First-principles data

Crystal; Symmetry; System; Theory; Remark; Result
a free-standing (110) film of 8 cation layers cut from monoclinic (P21/c) ZrO2; -; at -1.5% biaxial strain, bare; one-shot HSE06 on r2SCAN+rVV10 orbitals and geometries; not checked against measurements; "surface energy (mean of both faces, relative to the equally strained crystal) 1.43 J/m2; energy relative to the bulk monoclinic (P21/c) phase without strain 435.2 meV per cation; energy of the equally strained crystal that it was cut from relative to the bulk monoclinic (P21/c) phase without strain 19.0 meV per cation"
free-standing α-Ga2O3(10-10) thin film (corundum, R-3c, 7 cation layers); -; bare slab, Miller indices for a 5.0 × 5.0 × 13.4 Å cell; PBEsol on r2SCAN+rVV10 geometries; not checked against measurements; "surface energy (mean of both faces) 1.58 J/m2; energy relative to the bulk β (C2/m) phase 497.4 meV per cation; energy of the crystal that it was cut from relative to the bulk β (C2/m) phase 24.7 meV per cation; magnitude of the difference between its faces' vacuum levels 0.00 eV"
Pca2_1 Hf0.5Zr0.5O2 (111) slab in vacuum (5 cation layers); -; c as the polar axis, Hf layers alternating with Zr layers, 45 Å² surface cell with 1 H2O added to each side and 1 H⁺ removed from the positive side and placed on the negative side; LDA on r2SCAN+rVV10 geometries; not checked against measurements; "surface energy (mean of both faces, relative to the crystal and free H2O at 0 K) 0.82 J/m2; energy relative to the bulk monoclinic (P21/c) phase and free H2O at 0 K 275.8 meV per cation; energy of the crystal that it was cut from relative to the bulk monoclinic (P21/c) phase 43.3 meV per cation; energy change from the bare film (per cell, taking up H2O, negative if favorable) -4.360 eV"
trigonal Ni2Al3; P-3m1; (01-11) slab, outer planes as cut: Al/Al/Ni/Al at depths of 0.0/1.1/1.4/1.9 Å, axes: 4.0 × 4.0 × 4.9 Å; RPBE//rev-vdW-DF2; not checked against measurements; surface energy (at mid-range chemical potentials) 1.78 J/m2
MoSi2; -; (3 2 -1) surface, C11b structure, unreconstructed, vicinal to (110), lowest-energy edge termination in PBEsol at midway chemical potentials, whose least coordinated atom is Si with 5 neighbours, stoichiometric; PBEsol; not checked against measurements; surface energy 2.58 J/m2
orthorhombic Rh2Si; Pnma; (012) slab, outer planes as cut: Rh/Rh/Si/Si at depths of 0.0/0.1/0.3/0.5 Å, axes: 5.5 × 3.9 × 7.4 Å; r2SCAN+rVV10//rev-vdW-DF2; not checked against measurements; surface energy 2.60 J/m2
a free-standing (111) film of 2 cation layers cut from non-polar orthorhombic (Pbcn) HfO2; -; indexed on a 4.9 × 5.7 × 5.2 Å cell, bare; r2SCAN on r2SCAN+rVV10 geometries; not checked against measurements; "surface energy (mean of both faces) 1.46 J/m2; energy relative to the bulk monoclinic (P21/c) phase 1190.6 meV per cation; energy of the crystal that it was cut from relative to the bulk monoclinic (P21/c) phase 92.7 meV per cation; magnitude of the difference between its faces' vacuum levels 0.00 eV"
free-standing α-Al2O3(01-12) thin film (corundum, R-3c, 14 cation layers); -; bare slab, Miller indices for a 4.8 × 4.8 × 13.0 Å cell; r2SCAN+rVV10; not checked against measurements; "surface energy (mean of both faces) 2.19 J/m2; energy relative to the bulk α (corundum, R-3c) phase 237.0 meV per cation; magnitude of the difference between its faces' vacuum levels 0.00 eV"